Task: estimate the r2SCAN meta-GGA result for a freestanding 1.15 nm (111) film of Al (aluminum) [Fm-3m] (thickness: 5 atomic layers, adsorbate: O (ordered, top side only), coverage: 7.3 atoms/nm²).
Answer: perpendicular offset Δz of O above the highest-lying atom of the film 0.65 angstrom and shortest O(ads)–Al interatomic distance 1.82 angstrom

Task: estimate the r2SCAN meta-GGA result for a freestanding 1.78 nm (111) film of Ir (iridium) [Fm-3m] (thickness: 8 atomic layers, adsorbate: O (ordered, top side only), coverage: 7.8 atoms/nm²).
Answer: perpendicular offset Δz of O above the highest-lying atom of the film 1.23 angstrom and shortest O(ads)–Ir interatomic distance 2.02 angstrom

Task: estimate the r2SCAN meta-GGA result for a freestanding 0.66 nm (100) film of CoSi (cobalt monosilicide) [P213] (12 atomic layers, both surfaces ending in Co/Si, truncated 0.87 Å above the next Co/Si layer, ordered top-side O adsorbate layer, 5.2 × 10¹⁴ atoms/cm²) (remark: magnetic here, unlike the bulk, perhaps spuriously).
Answer: perpendicular offset Δz of O above the highest-lying atom of the film 1.00 angstrom, shortest O(ads)–Si interatomic distance 1.72 angstrom and shortest O(ads)–Co interatomic distance 1.96 angstrom

Q: What does r2SCAN meta-GGA give for a freestanding 0.59 nm (101) film of MoSi2 (molybdenum disilicide) [I4/mmm] (6-atomic-layer slab, Si-terminated on both sides, unrelaxed spacing of 0.99 Å to the subsurface Mo layer, ordered O adlayer of 7.4 atoms/nm² on the top surface)?
A: The perpendicular offset Δz of O above the highest-lying atom of the film is 0.82 angstrom and the shortest O(ads)–Si interatomic distance is 1.61 angstrom.